Computed values

crystal, system, functional, remark, result
surface reaction CCH2CH2CCCHCHC_ads → CCH2CH2C_ads + CCHCHC_ads on Ir(111) with a N precoverage of 3.9 × 10¹⁴ atoms/cm², 1.03 nm² cell, harmonic transition-state theory on optB88-vdW//rev-vdW-DF2, the same calculation in rev-vdW-DF2 missed its lab check on clean surfaces' barriers, "log10 of the forward rate constant in s⁻¹ (200 °C) -4.4; log10 of the forward rate constant in s⁻¹ (300 °C) -1.3; log10 of the forward rate constant in s⁻¹ (400 °C) 0.8; log10 of the backward rate constant in s⁻¹ (300 °C, per site at unit coverages) 0.4"
the reaction Rh(cod)(Cp)* → Rh(cyclo[CCHCHCHCH])(cod)* + H* on Rh(211), "cod: 1,5-cyclooctadiene", harmonic transition-state theory on rev-vdW-DF2, "this method missed its lab check on barriers; an adsorbate's ring lies on the surface, and has nearly left its metal", "log10 of the forward rate constant in s⁻¹ (200 °C) 9.7; log10 of the forward rate constant in s⁻¹ (300 °C) 10.4; log10 of the forward rate constant in s⁻¹ (400 °C) 10.8; log10 of the backward rate constant in s⁻¹ (300 °C, per site at unit coverages) -0.6"
the reaction Ru(PhEt)(chd)* + O* → Ru(PhEt)* + cyclo[CH(O)CH2CH2CHCHCH]* on Ru(0001) precovered with 5.0 O per nm², "1.59 nm² cell, PhEt: ethylbenzene, chd: 1,3-cyclohexadiene", harmonic transition-state theory on r2SCAN+rVV10//rev-vdW-DF2, "the same calculation in rev-vdW-DF2 missed its lab check on clean surfaces' barriers; the barrier may be too high, as the path starts above the reactants' lowest state; the path may rise further; only an estimate, as no saddle converged; may be too fast, as any rise to the separated fragments isn't counted", "log10 of the forward rate constant in s⁻¹ (200 °C, per site at unit coverages) -15.6; log10 of the forward rate constant in s⁻¹ (300 °C, per site at unit coverages) -10.2; log10 of the forward rate constant in s⁻¹ (400 °C, per site at unit coverages) -6.3"